Simulation summary

| Compound | Space group | Theory | Remark | Result |
|---|---|---|---|---|
| La2FePdO6 | C2/m | r²SCAN+U | - | bulk modulus B_0 161 GPa |
| RbFeOsP2 | I-4m2 | r2SCAN | - | Fe-site μ_spin magnitude (incl. SOC) 2.05 μ_B |
| arsenic trifluoride (AsF3) | Pna2_1 | r²SCAN+rVV10 | - | average Bader charge of As 2.10 e; average Bader charge of F -0.70 e |
| ScZn2Al | Amm2 | r2SCAN | - | wavelength of the dip in R(λ) 600 nm; reflectivity at the dip 58 % |
| PdPtCu2 | R3m | r2SCAN | - | DOS(E_F) 0.41 per eV per atom |
| K4Cu3CdF12 | Im-3m | r2SCAN | - | site-resolved magnetic moment (Cu) 0.77 μ_B |
| Ti2SnO6 | P-31m | r²SCAN shifted to the HSE06 gap | - | refractive index at 589 nm (E ⊥ c) 2.40; n_c(589 nm) 2.24 |
| BaAu2Zn | R-3m | r2SCAN | metallic, and in good metals electrons carry most of the heat | bulk/shear modulus ratio 2.56; longitudinal speed of sound 2.99 km/s; transverse sound velocity 1.51 km/s; Debye velocity 1.70 km/s; Debye temperature T_D 172 K; lower limit of lattice thermal conductivity 0.39 W/m-K |
| KAuZrSe3 | P21/m | r²SCAN+rVV10 | - | distance between the nearest gold and selenium atoms 2.54 Å; distance between the nearest zirconium and selenium atoms 2.65 Å; distance between the nearest potassium and selenium atoms 3.26 Å |
| HfVSi | Pnma | r2SCAN | - | ρλ product along the least favorable axis 27.9 ×10⁻¹⁶ Ω m² |
| Hf2NiAs | P21/m | r2SCAN | - | distance between the nearest nickel and arsenic atoms 2.40 Å; distance between the nearest hafnium and nickel atoms 2.65 Å |
| Y6Zn5Al | Cmmm | r2SCAN | - | average volume of yttrium atoms by Bader partitioning 17.6 Å^3; average volume of zinc atoms by Bader partitioning 27.5 Å^3; average volume of aluminum atoms by Bader partitioning 30.8 Å^3 |
| HgIn3F3 | P2_1/m | r²SCAN+rVV10 | - | fluorine 2p occupation number per atom 5.5; centre of gravity of the occupied F 2p states with respect to the Fermi energy -6.56 eV |
| Cu2Zn(PO4)(OH)3·2H2O | P21/c | HSE06 | - | calculated band gap E_g 4.21 eV |
| TiTaSb | I4/mmm | r2SCAN | - | volume scaling exponent of the magnetic moment 8.41; inverse volume compressibility 117 GPa |
| TiPdZn6 | P4/mmm | r2SCAN | - | average volume of titanium atoms by Bader partitioning 11.1 Å^3; average volume of palladium atoms by Bader partitioning 17.8 Å^3; average volume of zinc atoms by Bader partitioning 14.1 Å^3 |